Calculated properties

SnBa₃Te₄ [Pm3̄m]
functional: r2SCAN
hole effective mass (harmonic mean over directions): 0.160 m₀

CdMg₄O₅ [I4/m]
functional: PBEsol
remark: doubtful
hole effective mass (harmonic mean over directions): 1.593 m₀

ScGa2AlN4 [P2/m]
functional: LDA
remark: doubtful
hole effective mass (harmonic mean over directions): 0.599 m₀

Mg₄BaO₅ [C2/m]
functional: PBEsol
hole effective mass (harmonic mean over directions): 0.982 m₀
Hill-averaged shear modulus G_H: 68.94 GPa
E_VRH: 167.4 GPa
ν_VRH: 0.214
longitudinal wave velocity of the polycrystalline aggregate: 6.636 km/s

Al₇P₂As₅ [R3m]
functional: PBEsol
hole effective mass (harmonic mean over directions): 0.284 m₀
Hill-averaged shear modulus G_H: 41.26 GPa
E_VRH: 104.8 GPa
elastic stiffness c11: 139.2 GPa
elastic stiffness c12: 48.94 GPa

LiYPtSn [F-43m]
functional: r2SCAN
hole effective mass (harmonic mean over directions): 0.234 m₀

Sr₃BaNa₄As₄ [P4̄3m]
functional: PBEsol
remark: doubtful
hole effective mass (harmonic mean over directions): 1.483 m₀

Li2TiTeO6 [Fm-3m]
functional: r2SCAN
remark: doubtful
hole effective mass (harmonic mean over directions): 1.368 m₀

Hg₃ZnMg₂Se₃Te₃ [Cm]
functional: r2SCAN
hole effective mass (harmonic mean over directions): 0.142 m₀

Mg2Zn3S4Se [R3m]
functional: PBEsol
hole effective mass (harmonic mean over directions): 0.403 m₀
Hill-averaged shear modulus G_H: 24.07 GPa
E_VRH: 64.39 GPa
elastic stiffness c11: 102.3 GPa
elastic stiffness c12: 51.93 GPa

In₂MgGeN₄ [I4̄2m]
functional: AM05
hole effective mass (harmonic mean over directions): 0.269 m₀

FeCa₂H₆ [Fm3̄m]
functional: LDA
remark: doubtful
hole effective mass (harmonic mean over directions): 9.155 m₀

BiSO₃F [P2₁/m]
functional: N12
hole effective mass (harmonic mean over directions): 1.368 m₀

RuTaP [F4̄3m]
functional: TASK
hole effective mass (harmonic mean over directions): 0.597 m₀

SnIn₂ZnP₄ [I4̄2m]
functional: r2SCAN+rVV10
hole effective mass (harmonic mean over directions): 0.184 m₀

TiK₂O₃ [Imm2]
functional: TM
hole effective mass (harmonic mean over directions): 2.530 m₀

RbCs₃N₆Br₂ [P4]
functional: SCAN+rVV10
remark: doubtful
hole effective mass (harmonic mean over directions): 2.967 m₀

LaCsTe₂O₈ [P3̄m1]
functional: PBEsol
remark: doubtful
hole effective mass (harmonic mean over directions): 2.550 m₀

Li4AgNI2 [Immm]
functional: rev-vdW-DF2
hole effective mass (harmonic mean over directions): 1.185 m₀

YCaKF₆ [P6̄]
functional: PBEsol
hole effective mass (harmonic mean over directions): 5.787 m₀
Hill-averaged shear modulus G_H: 37.60 GPa
E_VRH: 97.20 GPa
ν_VRH: 0.292
longitudinal wave velocity of the polycrystalline aggregate: 5.665 km/s

Na2HgBr3Cl [Amm2]
functional: LDA
remark: doubtful
hole effective mass (harmonic mean over directions): 1.338 m₀

Pb₂Cd₂SeTe₃ [P3m1]
functional: PBEsol
remark: doubtful
hole effective mass (harmonic mean over directions): 0.706 m₀

ZnPb₅Se₂Te₄ [P3m1]
functional: PBEsol
hole effective mass (harmonic mean over directions): 0.573 m₀

Sr₅S₄Se [C2/m]
functional: PBEsol
hole effective mass (harmonic mean over directions): 0.488 m₀
Hill-averaged shear modulus G_H: 33.37 GPa
E_VRH: 82.32 GPa
ν_VRH: 0.233
longitudinal wave velocity of the polycrystalline aggregate: 4.935 km/s
S-wave velocity of the polycrystalline material: 2.911 km/s

GaAlZnSe₄ [I4̄]
functional: PBEsol
hole effective mass (harmonic mean over directions): 0.333 m₀
Hill-averaged shear modulus G_H: 25.72 GPa
E_VRH: 64.18 GPa
elastic stiffness c11: 61.62 GPa
elastic stiffness c12: 29.42 GPa
elastic stiffness c13: 33.32 GPa

AlGaHgTeS₂Se [P1]
functional: TASK
remark: doubtful
hole effective mass (harmonic mean over directions): 0.484 m₀

GaInMg₄As₂N₈ [Pm]
functional: mBEEF
remark: doubtful
hole effective mass (harmonic mean over directions): 1.564 m₀

Zn₃CdS₂Te₂ [Pm]
functional: LMBJ
hole effective mass (harmonic mean over directions): 0.361 m₀

NbRb₂SeCl₅ [I4mm]
functional: optB88-vdW
hole effective mass (harmonic mean over directions): 1.302 m₀
Hill-averaged shear modulus G_H: 9.69 GPa
E_VRH: 24.91 GPa
elastic stiffness c11: 34.29 GPa
elastic stiffness c12: 8.31 GPa

InCa₂O₃F [P4/nmm]
functional: PBEsol
hole effective mass (harmonic mean over directions): 0.839 m₀

NaLi3Be2Te4 [Cm]
functional: optPBE-vdW
hole effective mass (harmonic mean over directions): 0.469 m₀

ZnLiCsSe₂ [I4̄m2]
functional: rSCAN
hole effective mass (harmonic mean over directions): 0.626 m₀